Within r²SCAN, the (110) surface of TlInF3 (C2/m) (8.4 Å film) is found to have a VBM depth below vacuum of 6.21 eV.
Within HSE, ordered Zn0.2Cd0.8S0.4Te0.6 (Cm) is found to have a cell volume per atom of 29.6 Å3/atom.
A Cd_Ga center in ordered ScRu2Ga0.5Al0.5 (P4/mmm) (1 out of 4) was studied in r²SCAN, where its a-axis length equals 4.388 Å, its c-axis lattice parameter equals 6.213 Å, its ⟨d_NN⟩ (dopant site, 8-fold coordination) equals 2.768 Å and its atomic volume change ΔΩ/Ω_0 equals 1.288 %.
A neutral Sr interstitial in SrCu12 (C2/m) (26-atom cell, Cu-rich) was studied in BEEF-vdW (remark: doubtful: it includes the strain energy of another functional's geometry), where its defect formation energy equals 5.89 eV.
Within r²SCAN+SOC, the (101) surface of AgIn8 (I4/mmm) (8.2 Å film) (remark: doubtful) is found to have an electronic density of states near the Fermi level (within about 0.2 eV) of 0.303 states/eV per atom.
A Sr_Ba center in BaLaSi2 (P21/m) (1 out of 8) was studied in r²SCAN, where its electronic density of states near the Fermi level (within about 0.4 eV) equals 0.643 states/eV per atom.
Ti2PdCu2Zn2 (R-3m) was studied in PBEsol+DMFT, where its highest long-lived on-site d-electron moment in the paramagnetic (PM) phase equals 0.429 μB, its largest unscreened (instantaneous) d-shell local moment equals 1.754 μB and its QP mass enhancement equals 1.454.
Within HSE, Rb3TaSe2Po2 (Fmm2) is found to have a theoretical E_g^dir of 2.152 eV and a hole eff. mass (directional harmonic avg.) of 0.832 m₀.
Within HSE, Cd3Mg2ZnSe5Te (Cm) is found to have a crystal density of 4.790 g/cm3, a mean NN distance of 2.577 Å, an a-axis length of 14.23 Å, a length of lattice vector b of 4.298 Å, a c-axis lattice parameter of 12.19 Å and a β (conventional cell) of 115.1 deg.
A sheet of ZrSeTe (P63mc) (1 layer) was studied in r²SCAN (remark: doubtful: it includes the strain energy of another functional's geometry), where its formation enthalpy equals -1.30 eV/atom.
CsGaBiH (11-20) (P3m1) (film 11.3 angstroms in thickness) was studied in AM05 (remark: doubtful: it includes the strain energy of another functional's geometry), where its surface energy σ equals 0.30 J/m^2.
A neutral H interstitial in TaRh2Ni (P4/mmm) (32-atom cell) was studied in r²SCAN+rVV10, where its electronic density of states near the Fermi level (within about 0.4 eV) equals 0.598 states/eV per atom.
A Rh_Si center in β1-trinickel silicide (1 out of 8) was studied in r²SCAN, where its electronic density of states near the Fermi level (within about 0.4 eV) equals 0.895 states/eV per atom.
Within PBEsol+D3(BJ), the (110) surface of SrB6 (Pm-3m) (14.8 Å film) (remark: doubtful: it includes the strain energy of another functional's geometry) is found to have a surface energy σ of 3.41 J/m^2.
A neutral Cu vacancy (9-fold site) in TiCu2Al3 (Pm) (24-atom cell, from the pure elements) was studied in HSE (remark: doubtful: it includes the strain energy of another functional's geometry), where its defect formation energy equals 0.86 eV.
Pt3S2Se2Te2 (Cm) was studied in GGA-PBEsol, where its shortest interatomic distance equals 2.372 Å.
LaY2In3 (P4/mmm) was studied in GGA-PBEsol, where its electronic density of states near the Fermi level (within about 0.4 eV) equals 0.620 states/eV per atom.
Within r²SCAN+SOC, a Zn_Ga center (site 4 of 5) in InGa5As3Sb3 (P1) (1 out of 20) is found to have a theoretical HOMO-LUMO energy gap ΔE_HL of 0.000 eV.
A Co_Mg center in cubic magnesium nitride (1 out of 24) was studied in DD-r²SCANH, where its theoretical width of the largest electronic gap close to E_F equals 3.157 eV, its theoretical HOMO-LUMO energy gap ΔE_HL equals 3.157 eV, its net μ_spin per cell equals 3 μB and its largest single-site spin moment (m_max) equals 2.603 μB. Measurements on undoped Mg3N2 (anti-bixbyite, Ia-3) find a band gap of 2.8 eV.
Within GGA-PBEsol, ordered KAlSe1.5S0.5 (P1) is found to have a hole eff. mass (directional harmonic avg.) of 1.239 m₀, a frequency of the highest optical mode at Γ in the computed cell of 470.4 cm^-1, a median optical transition energy of 6.234 eV and a KAlS2–KAlSe2 mixing energy (C2/c endmembers as reference) of 1.577 meV/atom.
A Cu_Zn center (site 3 of 5) in Ca2Zn7In (C222) (1 out of 21) was studied in HSE, where its electronic density of states near the Fermi level (within about 0.4 eV) equals 0.367 states/eV per atom.
Within r²SCAN+SOC, a neutral V_Ta center in TaMoC2 (P-3m1) (36-atom host supercell, chemical potentials taken from the elemental phases) (remark: doubtful: it includes the strain energy of another functional's geometry) is found to have a defect formation energy of 4.33 eV.
Within r²SCAN, Co4NiCu (11-20) (P3m1) (film 6.1 angstroms in thickness) is found to have an electronic density of states near the Fermi level (within about 0.2 eV) of 0.771 states/eV per atom, a degree of spin polarisation around E_F of -59.53 % and a largest single-site spin moment (m_max) of 2.129 μB.
A Cd_Ga center (site 2 of 2) in MgZrGa6 (P4/mmm) (1 out of 24) was studied in WC, where its electronic density of states near the Fermi level (within about 0.4 eV) equals 0.374 states/eV per atom.
Within HISS, ordered Cu3In0.5Ga0.5 (P-6m2) is found to have an electronic density of states near the Fermi level (within about 0.4 eV) of 0.226 states/eV per atom.
An Y_Ca center (site 2 of 3) in SrCa6Mg2 (P4/mmm) (1 out of 24) was studied in GGA-PBEsol, where its substitutional energy equals 0.44 eV.
Within GGA-PBEsol, Ta2Pd4Ag3 (C2/m) is found to have a formation enthalpy of -0.19 eV/atom.
Ca4Bi4O8IBr2Cl (P1) was studied in r²SCAN0, where its theoretical E_g equals 5.26 eV.
Within LDA, S substituting for I in LaFBrI (R3m) (1 in 7) is found to have a net μ_spin per cell of 0.985 μB and a largest single-site spin moment (m_max) of 0.478 μB.
Within r²SCAN+rVV10, NiAu2Zn (110) (P4mm) (film 6.0 angstroms in thickness) is found to have an electronic density of states near the Fermi level (within about 0.2 eV) of 0.469 states/eV per atom.
ordered Mg0.25Hg0.25Zn0.5Se0.25S0.75 (Cm) was studied in SevenNet-l3i5 (machine-learned potential), where its bulk modulus K equals 56 GPa.
Within LDA, TaMo3Se2S4Te2 (Cm) (remark: doubtful: it includes the strain energy of another functional's geometry) is found to have a formation enthalpy of -0.81 eV/atom.